Relaxed structures from a DFT study of a recoiling Al atom in AlF3; α-AlF3 structure, bonded to 6 F, 176-atom cell at 0 K, 52° from pointing at a bonded neighbour, on a line that passes 1.4 Å from the F atom 1.1 Å ahead

They can include metastable forms, forms that only their symmetry keeps from distorting, and reference structures, such as a clean host or a free molecule. Many lattices were held, and may come from another functional. Learned potentials proposed many of the starting structures, and made any amorphous part.

The perfect crystal (AlF3), relaxed in r2SCAN with the lattice free:
{"group": "R-3c", "cell": {"a": 4.844, "c": 12.475}, "sites": [["Al", "6b", 0, 0, 0], ["F", "18e", 0, 0.4075, 0.25]]}

A supercell (44 Al and 132 F atoms), relaxed in r2SCAN:
176
Lattice="-7.2661 9.7886 4.1584 -4.8441 -11.1869 4.1584 2.422 4.1951 12.4751" pbc="T T T"
Al 0 0 0
F -0.987 -1.087 1.04
Al -2.422 -1.398 2.079
F -1.435 -2.486 3.119
F -3.857 -1.71 3.119
F -1.974 0 3.119
F -3.857 1.71 3.119
F -1.435 2.486 3.119
F -4.396 4.195 3.119
Al -4.844 -2.797 4.158
Al -2.422 1.398 4.158
Al -4.844 5.593 4.158
F -5.292 -9.789 5.198
F -3.409 -8.079 5.198
F -5.831 -7.303 5.198
F -2.87 -5.593 5.198
F -5.831 -3.884 5.198
F -3.409 -3.108 5.198
F -5.292 -1.398 5.198
F -0.448 -1.398 5.198
F -3.409 0.311 5.198
F -5.831 1.087 5.198
F -0.987 1.087 5.198
F -7.714 2.797 5.198
F -2.87 2.797 5.198
F -5.831 4.506 5.198
F -8.253 5.282 5.198
F -3.409 5.282 5.198
F -5.292 6.992 5.198
Al -4.844 -8.39 6.238
Al -7.266 -4.195 6.238
Al -2.422 -4.195 6.238
Al -4.844 0 6.238
Al 0 0 6.238
Al -7.266 4.195 6.238
Al -2.422 4.195 6.238
Al -4.844 8.39 6.238
F -4.396 -6.992 7.277
F -6.279 -5.282 7.277
F -8.701 -4.506 7.277
F -3.857 -4.506 7.277
F -6.818 -2.797 7.277
F -1.974 -2.797 7.277
F -8.701 -1.087 7.277
F -3.857 -1.087 7.277
F -6.279 -0.311 7.277
F -1.435 -0.311 7.277
F -9.24 1.398 7.277
F -4.396 1.398 7.277
F 0.448 1.398 7.277
F -6.279 3.108 7.277
F -1.435 3.108 7.277
F -8.701 3.884 7.277
F -3.857 3.884 7.277
F -6.818 5.593 7.277
F -1.974 5.593 7.277
F -3.857 7.303 7.277
F -6.279 8.079 7.277
Al -4.844 -5.593 8.317
Al -7.266 -1.398 8.317
Al -2.422 -1.398 8.317
Al -9.688 2.797 8.317
Al -4.844 2.797 8.317
Al 0 2.797 8.317
Al -7.266 6.992 8.317
Al -2.422 6.992 8.317
F -5.831 -6.681 9.356
F -3.409 -5.905 9.356
F -5.292 -4.195 9.356
F -8.253 -2.486 9.356
F -3.409 -2.486 9.356
F -10.675 -1.71 9.356
F -5.831 -1.71 9.356
F -0.987 -1.71 9.356
F -7.714 0 9.356
F -2.87 0 9.356
F -5.831 1.71 9.356
F -0.987 1.71 9.356
F -8.253 2.486 9.356
F -3.409 2.486 9.356
F 1.435 2.486 9.356
F -5.292 4.195 9.356
F -0.448 4.195 9.356
F -8.253 5.905 9.356
F -3.409 5.905 9.356
F -5.831 6.681 9.356
F -5.831 10.1 9.356
Al -4.844 -2.797 10.396
Al -7.266 1.398 10.396
Al -2.422 1.398 10.396
Al -4.844 5.593 10.396
Al 0 5.593 10.396
F -3.857 -7.303 11.436
F -3.857 -3.884 11.436
F -6.279 -3.108 11.436
F -1.435 -3.108 11.436
F -9.24 -1.398 11.436
F -4.396 -1.398 11.436
F -11.123 0.311 11.436
F -6.279 0.311 11.436
F -1.435 0.311 11.436
F -8.701 1.087 11.436
F -3.857 1.087 11.436
F -6.818 2.797 11.436
F -1.974 2.797 11.436
F -8.701 4.506 11.436
F -3.857 4.506 11.436
F 0.987 4.506 11.436
F -6.279 5.282 11.436
F -1.435 5.282 11.436
F -4.396 6.992 11.436
F -6.279 8.701 11.436
F -3.857 9.477 11.436
Al -2.422 -4.195 12.475
Al -9.688 0 12.475
Al -4.844 0 12.475
Al 0 0 12.475
Al -7.266 4.195 12.475
Al -2.422 4.195 12.475
Al -4.844 8.39 12.475
F -3.409 -5.282 13.515
F -5.831 -4.506 13.515
F -7.714 -2.797 13.515
F -2.87 -2.797 13.515
F -5.831 -1.087 13.515
F -0.987 -1.087 13.515
F -8.253 -0.311 13.515
F -3.409 -0.311 13.515
F -10.136 1.398 13.515
F -5.292 1.398 13.515
F -0.448 1.398 13.515
F -8.253 3.108 13.515
F -3.409 3.108 13.515
F -5.831 3.884 13.515
F -0.987 3.884 13.515
F -7.714 5.593 13.515
F -2.87 5.593 13.515
F -5.831 7.303 13.515
F -0.987 7.303 13.515
F -3.409 8.079 13.515
F -5.292 9.789 13.515
Al -7.266 -1.398 14.554
Al -2.422 -1.398 14.554
Al -9.688 2.797 14.554
Al -4.844 2.797 14.554
Al -7.266 6.992 14.554
Al -2.422 6.992 14.554
Al -4.844 11.187 14.554
F -4.396 -4.195 15.594
F -6.279 -2.486 15.594
F -1.435 -2.486 15.594
F -3.857 -1.71 15.594
F -6.818 0 15.594
F -1.974 0 15.594
F -8.701 1.71 15.594
F -3.857 1.71 15.594
F -6.279 2.486 15.594
F -9.24 4.195 15.594
F -4.396 4.195 15.594
F -6.279 5.905 15.594
F -3.857 6.681 15.594
F -6.818 8.39 15.594
F -3.857 10.1 15.594
F -6.279 10.876 15.594
F -4.396 12.585 15.594
Al -4.844 -2.797 16.633
Al -7.266 1.398 16.633
Al -4.844 5.593 16.633
F -5.292 -1.398 17.673
F -8.253 0.311 17.673
F -5.831 1.087 17.673
F -7.714 2.797 17.673
F -5.831 4.506 17.673
F -8.253 5.282 17.673
Al -7.266 4.195 18.713
F -8.701 3.884 19.752

A supercell after a recoil (44 Al and 132 F atoms), relaxed in r2SCAN:
176
Lattice="-7.2661 9.7886 4.1584 -4.8441 -11.1869 4.1584 2.422 4.1951 12.4751" pbc="T T T"
F -0.981 -1.088 1.113
Al -2.427 -1.395 2.141
F -1.457 -2.485 3.186
F -3.88 -1.692 3.153
F -1.989 0.001 3.172
F -3.866 1.706 3.185
F -1.443 2.47 3.183
F -4.395 4.194 3.18
Al -4.845 -2.766 4.238
Al -2.43 1.39 4.237
Al -4.837 5.598 4.216
Al -7.256 9.794 4.242
F -2.897 -5.571 5.22
F -5.839 -3.878 5.231
F -3.404 -3.084 5.244
F -5.306 -1.381 5.249
F -5.809 1.104 5.235
F -5.316 6.999 5.233
F -5.286 -9.771 5.265
F -3.426 -8.058 5.259
F -5.828 -7.287 5.272
F -0.428 -1.409 5.263
F -3.412 0.302 5.264
F -0.982 1.074 5.261
F -7.711 2.797 5.263
F -2.89 2.775 5.283
F -5.844 4.517 5.251
F -8.291 5.272 5.267
F -3.411 5.285 5.267
Al -4.839 -8.368 6.338
Al -7.243 -4.185 6.326
Al -2.434 -4.18 6.308
Al -4.85 -0.005 6.326
Al -0.021 -0.014 6.326
Al -7.273 4.196 6.296
Al -2.405 4.195 6.281
Al -4.863 8.394 6.265
F -6.284 -5.344 7.263
F -8.703 -4.509 7.332
F -3.852 -4.513 7.325
F -6.812 -2.793 7.334
F -1.913 -2.778 7.267
F -3.858 -1.079 7.341
F -6.332 -0.263 7.273
F -4.398 1.418 7.334
F 0.449 1.406 7.343
F -6.284 3.127 7.346
F -8.728 3.873 7.313
F -3.852 3.906 7.335
F -6.831 5.598 7.322
F -3.956 7.245 7.337
F -6.307 8.077 7.309
F -4.394 -6.987 7.363
F -8.688 -1.11 7.373
F -1.44 -0.322 7.354
F -9.252 1.399 7.358
F -1.43 3.132 7.369
F -1.972 5.604 7.38
Al -2.566 6.959 8.338
Al -4.876 -5.532 8.43
Al -2.452 -1.467 8.43
Al -7.176 -1.397 8.444
Al -9.703 2.806 8.381
Al -4.841 2.801 8.369
Al 0.026 2.822 8.363
Al -7.277 6.988 8.374
F -5.832 -6.786 9.403
F -3.383 -5.945 9.418
F -5.445 -4.324 9.437
F -3.198 -2.562 9.45
F -8.26 -2.489 9.448
F -10.673 -1.682 9.42
F -0.879 -1.667 9.402
F -5.837 -1.492 9.439
F -2.83 0.034 9.424
F -7.801 0.055 9.407
F -5.829 1.728 9.429
F -0.938 1.775 9.44
F -8.271 2.523 9.434
F -3.388 2.517 9.396
F 1.454 2.515 9.42
F -5.277 4.203 9.422
F -0.407 4.303 9.375
F -8.249 5.878 9.393
F -5.804 6.673 9.393
F -3.35 5.871 9.471
F -5.813 10.084 9.451
Al -7.281 1.392 10.437
Al -2.389 1.426 10.412
Al -4.861 5.59 10.471
F -1.438 5.343 11.427
F -3.822 -7.299 11.494
F -9.247 -1.44 11.518
F -11.113 0.299 11.503
F -6.263 0.314 11.53
F -1.442 0.347 11.502
F -8.686 1.066 11.526
F 0.986 1.09 11.495
F -3.834 1.196 11.485
F -6.816 2.791 11.489
F -1.95 2.843 11.463
F -8.703 4.497 11.487
F -3.862 4.515 11.509
F 0.975 4.486 11.534
F -6.291 5.289 11.496
F -4.403 6.996 11.494
F -6.277 8.694 11.518
F -3.872 9.486 11.533
F -3.849 -4.012 11.621
F -1.435 -3.116 11.553
F -6.387 -3.046 11.609
F -4.283 -1.339 11.602
Al -4.843 -2.797 12.343
Al -2.311 -4.309 12.513
Al -9.681 -0.037 12.536
Al -0.013 0.003 12.528
Al -4.79 0.141 12.482
Al -7.28 4.192 12.525
Al -2.414 4.208 12.52
Al -4.863 8.377 12.567
F -5.614 -4.239 13.48
F -3.181 -2.747 13.48
F -5.7 -1.411 13.474
F -1.076 -1.105 13.537
F -8.173 -0.391 13.538
F -0.973 3.896 13.54
F -7.771 -2.879 13.646
F -3.445 -0.228 13.633
F -10.098 1.337 13.597
F -5.336 1.373 13.608
F -0.458 1.393 13.58
F -8.229 3.076 13.563
F -3.409 3.101 13.557
F -5.825 3.872 13.556
F -7.71 5.577 13.596
F -2.851 5.597 13.562
F -5.791 7.273 13.616
F -0.98 7.294 13.587
F -3.393 8.078 13.568
F -5.297 9.787 13.594
F -3.305 -5.286 13.665
Al -9.672 2.763 14.576
Al -4.841 2.815 14.621
Al -7.276 6.996 14.61
Al -2.423 6.99 14.629
Al -4.838 11.193 14.618
Al -4.774 -5.595 14.659
Al -7.307 -1.459 14.661
Al -2.443 -1.332 14.654
F -1.481 -2.505 15.593
F -6.77 -0.034 15.592
F -8.675 1.673 15.638
F -3.857 1.717 15.642
F -6.277 2.482 15.647
F -4.401 4.207 15.644
F -3.871 6.684 15.637
F -3.854 10.1 15.646
F -4.374 -4.179 15.671
F -6.279 -2.525 15.658
F -3.88 -1.699 15.654
F -1.959 0.022 15.667
F -9.158 4.131 15.653
F -6.293 5.904 15.675
F -6.831 8.383 15.68
F -4.395 12.59 15.661
Al -4.842 -2.785 16.748
Al -7.249 1.387 16.69
Al -4.838 5.597 16.705
F -5.323 -1.379 17.714
F -8.246 0.3 17.716
F -5.828 1.073 17.717
F -7.702 2.801 17.73
F -5.823 4.508 17.747
F -8.231 5.317 17.783
Al -7.22 4.163 18.822
F -8.707 3.874 19.805
